Calculated properties

Within HSE06, a C-on-O substitution in monoclinic zirconium(IV) oxide (O site with CN = 3, net defect charge -2 e) is found to have a nearest-neighbor C–O distance of 2.67 Å, a bond-stretching force constant k between C and its nearest O neighbor of 4.8 eV/Å², a d(C–O) for the 2nd closest O atom of 2.69 Å and a C–O stretching force constant for the 2nd nearest O atom of 5.1 eV/Å².
The etch step (*Ge)(*GeH)2Ge• + ClF3(g) → (*Ge)(*GeH)2GeF + ClF2(g) (the dangling bond taking F from ClF3) on Ge(110) with a monolayer of H (one on each outermost Ge atom) (simulation box with 1.36 nm² in-plane area) was studied in r2SCAN+rVV10 (remark: a structure isn't fully relaxed; other bonds change too), where its ZPVE term in ΔE_r (sep. reactants → sep. products) equals -0.04 eV.
Ni(tmeda)Cl2 + OH → Ni(CH3N(CH2)CH2CH2N(CH3)CH3)Cl2 + H2O in the gas phase (tmeda: tetramethylethylenediamine) was studied in PW6B95-D3(BJ)//ωB97X-D3(BJ) (ωB97X-V for some structures) (remark: the same calculation in ωB97M-V missed its lab check on activation energies; spin-contaminated), where its enthalpy of activation at 298 K (doublet pathway, from separated reactants) equals 3.1 kJ mol⁻¹.
beryllium-doped Hf0.5Zr0.5O2 in the polar Pca2_1 phase, Be on 3.12% of cation sites with compensating V_O on 1.56% of O sites (biaxially strained (-2%) (001) film, single Zr16Hf15BeO63 SQS, coherent polarization reversal, O-crossing path through Pbcm (cation planes traversed)) was studied in PBEsol (remark: not checked against measurements), where its barrier height for polarization switching equals 120.5 meV per formula unit, its energy offset of the reversed-polarization state from the starting state, without dopant migration equals 4.6 meV per formula unit and its ferroelectric polarization P_s along c, half of the total reversal 2P_s equals 65.1 μC/cm2.
The band of the bend of CH bonded to two C (the 2nd highest in wavenumber of 3 such; one mode per cell) at the reacting site after the step aniline → NHPh* + H* (aniline dissociates at a bond to H) on bare Co(0001) (0.8 nm² cell) was studied in PBEsol (remark: such values missed their lab check in r2SCAN+rVV10; the product may have lower forms), where its ν̃_harm equals 842 cm-1.
the aqueous cleavage of the Ta-N bond of TaO(OH)2-NHTaO(OH)2 (a cluster model of the oxidised surface of a nitride of Ta) by H2O2 (keeping its O-O bond) (3 further explicit waters, etchant at 1 mol/L, a path on which the metal first binds the new group) was studied in B3LYP-D4/C-PCM (remark: this method missed its lab check; the metal has fewer neighbors than in many solids, so may react far more easily than its film; the metal may hold too few waters; ωB97M-V's barriers on metals are below measured ones; forms with a further bridge, which can be much lower, were left out), where its rise in G at 25 °C evaluated between the same two points as the ωB97M-V barrier equals 33.2 kJ mol⁻¹.
Within r2SCAN, P substituting for Ru at the Σ7 (321)[-111] symmetric tilt grain boundary in CsCl-type RuAl (3.0 solute atoms per nm²) (remark: the solute changed the boundary's structure) is found to have a shortest P–Ru interatomic distance of 2.26 Å, a shortest P–Al interatomic distance of 2.54 Å, a Bader charge of the P solute of -0.95 e and a segregation-induced normal expansion of the grain boundary, relative to the undecorated boundary of 0.04 Å.
Within HSE06 on r2SCAN geometries, an extra Zn atom in amorphous SrTiO3 (charge 0, mean over cells' lowest sites) (remark: not checked against measurements; a learned potential made the glass) is found to have a solution energy referenced to the isolated Zn atom of 0.66 eV.
F at a subsurface interstitial site of Si-terminated NiSi2(111) (3 F adatoms per cell (5.9 nm⁻²), the most weakly bound one moved to its preferred site between 2.58 and 5.16 Å deep while the rest remain adsorbed) was studied in rev-vdW-DF2, where its largest F-induced displacement of a host atom (all F atoms in the cell combined) equals 0.19 Å and its substrate deformation energy per supercell caused by all its F atoms equals 0.24 eV.
interstitial O near the interface of amorphous Al2O3 on β-Ga2O3(-201) (4.2 Å into the β-Ga2O3 from interface 1, bonded to 2 O at charge +2, bonded to 3 Ga at charge -2) was studied in TASK (remark: one site in one model; one charge is only metastable; its depth differs with its charge; the same calculation in HSE06 missed its lab check), where its charge transition level (CTL) +2/+1 with the β-Ga2O3 VBM set to zero equals -0.44 eV.
the reaction AlH(CH3)2* + CuCl* → AlH(CH3)2Cl* + Cu* on Al/Cu-terminated η2-CuAl(001) (axes b < c < a) was studied in harmonic transition-state theory on RPBE//rev-vdW-DF2, where its 200 °C forward rate constant per site at unit coverages, log10(k/s⁻¹) equals 4.7, its 300 °C forward rate constant per site at unit coverages, log10(k/s⁻¹) equals 6.0, its 400 °C forward rate constant per site at unit coverages, log10(k/s⁻¹) equals 6.9 and its log10 of the reverse rate constant in s⁻¹ at 300 °C, per site at unit coverages equals 5.9.
Within DD-r2SCAN, the complex formed by an Al-on-Hf substitution and a Sr-on-Hf substitution in m-hafnium(IV) oxide (ground-state structure at each charge state q) (remark: not checked against measurements) is found to have a lowest principal value of the force dipole tensor at defect charge q = -3, Fermi level at the top of the valence band (positive when it dilates the crystal) of 2.2 eV, a middle of the three eigenvalues of the elastic dipole P, charge state q = -3, Fermi level pinned at the VBM, P > 0 for expansion of 11.8 eV and a maximum principal elastic dipole, charge -3, E_F − E_VBM = 0 (positive for expansion) of 29.7 eV.
Within r2SCAN with semicore states, a Zn atom (bonded to 4 O at 1.93 to 2.10 Å) in a-Ga-Zn-O (cation ratio Ga:Zn = 1:2) (defect-free quenched configuration #5) (remark: such values missed their lab check; a learned potential made the glass) is found to have a ⁶⁷Zn quadrupolar coupling constant C_Q of 36.5 MHz.
The complex formed by a N-on-O substitution and an O-site vacancy in zirconium(IV) silicate (ZrSiO4) (space group I4_1/amd, no. 141) (charge +2, spin 1/2, about Cs symmetry, nucleus: Si with 3 O at 1.63 Å and 1 N at 1.77 Å, 1.77 Å from the atom with the most spin) was studied in HSE06, where its spin density integrated over the atom's Voronoi cell equals 0.013 electrons, its s-projected spin magnetization within the atom's PAW sphere equals -0.004 electrons, its N_p↑ − N_p↓ in the atom's PAW sphere equals -0.004 electrons and its d-projected spin magnetization within the atom's PAW sphere equals 0.007 electrons.
The band of the bend of OH bonded to two Zn (one mode per cell) at the reacting site before the step O-HfCl3* + H2O → O-HfCl2(OH)* + HCl (earlier: HfCl4 binds at O-H and loses Cl as HCl) on InGaZnO4 (amorphous, surface OH: 6.9 nm⁻²) (computational cell 1.2 nm² in area) was studied in r2SCAN+rVV10 (remark: not checked against measurements; one small patch, and a learned potential made the glass; other bonds also changed, which the equation doesn't show), where its integrated IR absorption intensity per cell, polarised along the surface normal equals 7.8 km/mol.
an O vacancy near the interface of amorphous Al2O3 on monolayer WSe2 (3-coordinated site (all Al) in amorphous Al2O3, 4.9 Å away from interface 2) was studied in r2SCAN+rVV10 (remark: one site in one model; not converged with the cell's size; a lower structure may be missing; the same calculation in HSE06 missed its lab check), where its defect level (+2/0) above the valence band edge of monolayer WSe2 equals 1.02 eV.
The reaction Ta-N + NH3 → Ta-NH2 + H-N of one molecule with one Ta-N bond in amorphous Ta3N5 (at one 1.97 Å bond picked for a low transition state, with the attacked Ta bonded to 5 N, and the leaving N to 3 Ta at angles of 100° and 135° to the bond) was studied in r2SCAN+rVV10 (remark: barely checked against measurements; a learned potential made the glass; other bonds change too; probably about 0.2 eV too low, to judge by coupled cluster on molecules; the search is unsure in glasses with a metal; includes the molecule's move from another atom, where it may react more easily; the attacked bond doesn't fully break), where its E_a (from the molecule's lowest state next to the bond) equals 0.53 eV.
The complex formed by a B-on-Si substitution and a Mg-on-Si substitution in 4H-carborundum (4H polytype, charge -1, C1 symmetry, local vibrational mode: the 3rd highest of 3, mostly of atoms other than the defect's B, in a phonon gap) was studied in r2SCAN (remark: the ground state's spin is unsure), where its mode KE fraction on one C (1.67 Å from defect B) equals 0.32, its mode KE fraction on one C (1.78 Å from defect B) equals 0.14, its mode KE fraction on one nearby C equals 0.10, its fraction of the mode's kinetic energy localized on the defect's B atom equals 0.07, its mode KE fraction on one C (1.76 Å from defect B) equals 0.04 and its mode KE fraction on one nearby Mg equals 0.02.
Within r2SCAN+rVV10, polar orthorhombic (Pca21) ZrO2 with Ce on 12.5% of the cation sites ((111) film at -2% biaxial strain, one quasi-random Zr28Ce4O64 cell, uniform polarization reversal through the tetragonal structure) is found to have an average relative displacement of anions and cations on polarization reversal of 0.557 Å and a path-averaged Z* per anion of -1.96 e.
The complex formed by interstitial H and interstitial O in cubic yttrium sesquioxide (charge 0, spin 1/2, about C1 symmetry, nucleus: O with 1 O at 2.23 Å and 4 Y at 2.25 to 2.35 Å, 2.23 Å from the atom with the most spin) was studied in HSE06 (remark: this charge is never the stable one), where its isotropic ¹⁷O HFCC equals -66.7 MHz, its axial component of the ¹⁷O hyperfine tensor, (A∥ − A_iso)/2 equals -53.0 MHz, its quadrupolar coupling constant χ of oxygen-17 equals -5.05 MHz, its electric field gradient asymmetry parameter equals 0.28, its spin density integrated over the atom's Voronoi cell equals 0.327 electrons and its s-projected spin magnetization within the atom's PAW sphere equals 0.010 electrons.
initially bare rutile SnO2(110), after replacing 2.3 O per nm² by S (periodic surface cell, 1.29 nm² in area) was studied in r2SCAN+rVV10 (remark: sensitive to the slab's thickness), where its mean Bader charge before modification of surface Sn bonded to 1 S of the added atoms equals 2.57 e, its mean QTAIM (Bader) atomic charge of surface Sn in the modified surface, 1 added S attached equals 2.40 e, its initial mean bond distance to back-bonded O neighbors, intact bonds, for surface Sn that takes up 1 added S equals 2.104 Å and its average length of the unbroken Sn–O back bonds after surface modification, for surface Sn atoms with 1 added S attached equals 2.097 Å.
The reaction I* + H* → HI(g) (recombinative desorption) at neighbouring atoms of two dimers in one row (Si-I and Ge-H) on silicon (001)-2x1 passivated with hydrogen except at the sites involved (simulation box cross-sectional area: 2.36 nm2) was studied in RPBE//r2SCAN+rVV10 (remark: r2SCAN+rVV10 missed its lab check on barriers; no saddle was found), where its energy barrier equals 2.43 eV.
Within HSE06, a Pb-on-In substitution in ordered In0.25Al0.75As (space group P-43m, no. 215) (ordered structure, atoms exchanged with the bulk elements) (remark: not checked against measurements) is found to have a formation energy ΔE_f with the Fermi level at the center of the bandgap of 1.38 eV, a stable charge state q at midgap E_F of 1 e, a defect formation energy at the valence band maximum (q = +1) of 0.31 eV, a defect formation energy at the valence band maximum (q = 0) of 1.83 eV and a defect formation energy at the valence band maximum (q = -1) of 3.71 eV.
Within RPBE//rev-vdW-DF2, SiHI2 adsorbed on Si-terminated MnP-type RhSi(011) (axes b < a < c) precovered with 4.4 CH2CHCH2 per nm² (1.58 nm² cell) (remark: the same calculation in rev-vdW-DF2 missed its lab check on clean surfaces; the layer rearranges into a higher form than its reference, and a lower one may exist; an adsorbed state may be short-lived) is found to have a change in adsorbate binding energy from the clean surface (positive = weakened, negative = strengthened) of 1.67 eV.
adsorbed SiClCH3 on Co/Si-terminated CoSi2(110) was studied in rev-vdW-DF2, where its net Bader charge of the adsorbate equals 0.14 e, its ΔWF on adsorption, 1.21 nm² per adsorbate equals -0.21 eV and its harmonic ν_max of the adsorbate equals 3032 cm-1.
Within HSE06 ΔSCF on r2SCAN+rVV10 geometries, an Al atom (in C2H6Al; bonded to 2 C, and to 2 As of the surface) of the adsorbed product of the step AlMe3 → AlMe2* + Me* on bare InAs(110) surface (surface coverage 0.64 nm⁻²) (remark: not checked against measurements; the product may have lower forms) is found to have an Al 2p3/2 core-level shift vs. Al bonded to 3 C in gas-phase Al(CH3)3 of -1.50 eV.
Within r2SCAN on r2SCAN+rVV10 geometries, a surface O atom (bonded to 2 Al, and to Si of the adsorbate; 0.1 Å above the adsorbate-free surface's top heavy atom) beside reacted SiMe3Cl (split into C3H9Si (on O) and Cl (on Al)) on bare a-Al2O3 surface (surface coverage 0.90 nm⁻²) (remark: one small patch, and a learned potential made the glass; other products may be lower) is found to have a net Bader charge of the oxygen atom in the ground state of -1.67 e and a Bader charge on O in the core-hole state, including the charge of the hole of -0.96 e.
Within ωB97X-D3(BJ), the post-reactive complex for HfH3F + SiH4 → HfH4 + SiH3F (ligand exchange, gas phase) (singlet spin state) is found to have an entropy relative to the separated reactants at 298 K and 1 bar of -138.7 J/(mol K), a length of the additional Hf-Si bond between the two reactants of 2.64 Å, a Mayer bond order of the extra hafnium–silicon bond connecting the two reactant fragments of 0.58, a length of the additional Hf-H bond between the two reactants of 2.13 Å, a Mayer bond order of the extra hafnium–hydrogen bond connecting the two reactant fragments of 0.26 and a length of the additional H-Si bond between the two reactants of 1.72 Å.
the gas-phase dissociation Te(NHMe)(NEtMe)⁺ → Te(NHMe) + NEtMe⁺ (rearranged) was studied in ωB97M-V//ωB97X-D3(BJ) (remark: not checked against measurements; the ion is at best metastable), where its energy change on dissociation at 0 K equals -0.14 eV.
the intermediate state in Y-O bond cleavage by HCl(aq) in Y2O3 modeled as the cluster YCl2(H2O)-OY(OH)2(H2O) (3 further explicit waters, etchant at 1 mol/L, its parts already together, a path on which the metal first binds the new group; at this point: with the bond whole and a new group other than water on the metal) was studied in B3LYP-D4/C-PCM, where its yttrium–oxygen separation along the bond to the leaving group equals 2.280 Å.
the reaction MoCp(CO)2(NO)* → MoCp(CO)2* + NO* on Mo(110) precovered with 9.1 CO per nm² (slab area 1.75 × 10⁻¹⁴ cm² per cell) was studied in harmonic transition-state theory on RPBE//rev-vdW-DF2 (remark: the barrier may be too high, as the path starts above the reactants' lowest state; the saddle has no imaginary mode on a rigid slab; a lower path, on which other bonds change too, may exist; any barrier to entering the layer is left out; may be too fast, as any rise to the separated fragments isn't counted), where its log₁₀ of the reaction probability per gas-surface collision at 300 °C, without blocking by the layer equals -12.2.
The band of the torsion of OH bonded to Si (one mode per cell) at the reacting site after the step O-HfCl3* + glycol → O-HfCl2(OCH2CH2OH)* + HCl (earlier: HfCl4 binds at O-H and loses Cl as HCl) on (101) surface of α-cristobalite SiO2 with 4.9 Q³ silanols/nm² (computational cell 1.6 nm² in area) was studied in r2SCAN+rVV10 (remark: such values missed their lab check in r2SCAN+rVV10; the product may have lower forms), where its ν̃_harm equals 848 cm-1 and its harmonic wavenumber after deuteration (H → D) equals 617 cm-1.